Simulation summary

At the TASK level, an O vacancy near the interface of SiO<sub>2</sub> deposited on the polar faces of GaN (5.8 Å into the amorphous SiO2 from interface 1, the Ga face, (0001), of GaN against SiO2, at a site bonded to 2 Si) (remark: one site in one model; includes a wider rearrangement of the stack; not converged with the cell's size; the same calculation in HSE06 missed its lab check) shows an effective correlation energy U_eff at charge state +1 of -1.41 eV. At the PBEsol ΔSCF on r2SCAN+rVV10 geometries level, a Cl atom (bonded to Al, and to Ir of the surface) of intact adsorbed AlCl3 on Ir(111)-(2×2)-O (θ = 1/4, fcc sites) (coverage 0.98 per nm²) (remark: not checked against measurements) shows a BE(Cl 2p3/2) + Φ(adsorbate-free surface) − BE(Cl 2p3/2, Cl bonded to Al in AlCl<sub>3</sub> gas) of -2.14 eV. At the rev-vdW-DF2//r2SCAN+rVV10 level, the reaction O-H* + MoCp2H2 → O-MoH(C5H5)2* + H2 (MoCp2H2 = bis(cyclopentadienyl)dihydridomolybdenum) on amorphous TiO<sub>2</sub> surface with an OH density of 4.1 nm⁻² (1.46 nm² cell) (remark: not checked against measurements; one patch of a glass that a learned potential made) shows a ΔE<sub>rxn</sub> (separated reactants → adsorbed products) of -0.43 eV, an energy of the separated products relative to the separated reactants of -0.37 eV and a desorption energy E<sub>des</sub> of the gas-phase product of 0.06 eV. According to r2SCAN+rVV10, a slab model of the monoclinic ZrO<sub>2</sub> (010) surface (P21/c, free-standing, 6 cation layers) (with 2 H2O taken up on each face per 27 Å² cell) (remark: not checked against measurements; sensitive to the arrangement of H) has a relaxation of the metal-layer spacing d_1,2 compared with the bulk crystal (first layer on the side with the higher vacuum energy level) of 0.3 %, a relaxation of the metal-layer spacing d_2,3 compared with the bulk crystal (first layer on the side with the higher vacuum energy level) of 0.2 %, a relaxation of the metal-layer spacing d_3,4 compared with the bulk crystal (first layer on the side with the higher vacuum energy level) of 0.0 %, a relaxation of the metal-layer spacing d_4,5 compared with the bulk crystal (first layer on the side with the higher vacuum energy level) of 0.1 % and a relaxation of the metal-layer spacing d_5,6 compared with the bulk crystal (first layer on the side with the higher vacuum energy level) of 0.6 %. According to r2SCAN+rVV10, one Ni atom on free-standing monolayer 1H-MoS2 with a vacancy of one Mo and all its six S neighbours (remark: this method missed its lab check; the empty opening is metastable) has a −ΔE<sub>ads</sub> at the most stable site, relative to the free atom of 5.44 eV, an adsorption energy at the most stable site relative to bulk Ni, negative if more stable than the bulk of -0.60 eV and an energy of the most strongly bound site measured from the adatom state on the pristine sheet of -2.17 eV. According to RPBE, V_Hf-V_Si divacancy in dihafnium silicide (I4/mcm) (remark: the same calculation in r2SCAN missed its lab check on diffusion in compounds; a lower path may exist) has an activation energy for migration within the ab plane of 1.54 eV and a sum of defect formation energy and basal-plane migration barrier, stoichiometric crystal at 300 °C of 7.12 eV. According to ωB97M-V//ωB97X-D3(BJ), gaseous IrHCl3 (name: trichlorohydridoiridium) (remark: spin-contaminated) has a cation energy change on optimisation from the neutral molecule's geometry of -0.55 eV. According to rev-vdW-DF2 on r2SCAN+rVV10 geometries, Sr single atom on pristine 1T-phase TiS<sub>2</sub> monolayer, free-standing (remark: not checked against measurements) has a cross-layer diffusion barrier starting at the landing site of 4.97 eV. According to RPBE//rev-vdW-DF2, the dissociation of adsorbed CH<sub>3</sub>CH<sub>2</sub>CH<sub>2</sub> into adsorbed CH<sub>3</sub>CHCH<sub>2</sub> and H on the Al/Ni-terminated NiAl(110) surface (remark: not checked against measurements) has a reaction energy for separately adsorbed reactants and products of 0.22 eV. At the binary-encounter-Bethe (BEB) theory on Hartree-Fock orbitals with an ωB97M-V threshold level, gaseous GeCp2 (name: bis(cyclopentadienyl)germanium) (remark: not checked against measurements) shows an electron-impact TICS at 8 eV of 0.00209 Å², an electron-impact TICS at 10 eV of 1.17 Å², an electron-impact TICS at 12 eV of 3.14 Å², an electron-impact TICS at 15 eV of 5.82 Å², an electron-impact TICS at 20 eV of 11.0 Å² and an electron-impact TICS at 30 eV of 18.7 Å². At the PBE0-D3(BJ) level, the gas-phase reaction La(SiH3)Cl2 → LaCl2 + SiH3 (remark: not checked against measurements) shows a BDE_298 of 228.6 kJ mol⁻¹ and a ΔS<sub>rxn</sub> at 298 K and 1 bar of 135 J/(mol K). At the ωB97X-D3(BJ) level, gaseous RhCp(CO)⁺ (doublet, cation of: carbonyl(cyclopentadienyl)rhodium) shows a zero-point energy of 2.531 eV. At the transition-state theory on optB88-vdW//r2SCAN+rVV10 level, the reaction SiMe3(NEt2) → C7H18NSi* + H* (by C-H scission; SiMe3(NEt2) = (diethylamino)trimethylsilane) on clean Mo(110) (1.12 nm² cell, gas at 10 Pa) (remark: r2SCAN+rVV10 missed its lab check on sticking probabilities; assumes that the H is carried off) shows a log10 of the net rate per site in s⁻¹ at 150 °C, ignoring competing reactions of 4.3, a log10 of the net rate per site in s⁻¹ at 250 °C, ignoring competing reactions of 4.1, a log10 of the net rate per site in s⁻¹ at 350 °C, ignoring competing reactions of 3.4 and a log10 of the net rate per site in s⁻¹ at 450 °C, ignoring competing reactions of 2.7. According to ωB97X-D3(BJ), the gas-phase reaction of RhCl(PF3)2 with CH4 giving the oxidative-addition product RhH(CH3)Cl(PF3)2 has a Hirshfeld partial charge on Rh in the reaction product of 0.24 e. At the CCSD(T)//PBE0-D3(BJ) level, the gas-phase reaction Mo(PF3)3 → Mo(PF3)2 + PF3 (remark: a ground state's spin is unsure) shows a BDE_298 of 264.9 kJ mol⁻¹. At the r2SCAN+rVV10 level, the reaction O-H* + benzaldehyde → O-(benzaldehyde·H)* on amorphous HfO<sub>2</sub> surface with an OH density of 6.7 nm⁻² (1.19 nm² cell) (remark: one patch of a glass that a learned potential made) shows a product-state length of the newly formed H–O bond of 0.97 Å and a product-state length of the newly formed C–O bond of 1.36 Å.